Si-doped AlP (F-43m, 3.8×10²⁰ cm⁻³, 1.56% of Al sites substituted), regular array of uncharged dopant atoms, r2SCAN-optimized cell of the undoped host, site point group -43m by r2SCAN (remark: not checked against measurements) → average Si nearest-neighbor distance 2.293 Å, distance of Si from the ideal lattice position 0.00 Å, mean NN distance dNN of the replaced atom (undoped host) 2.372 Å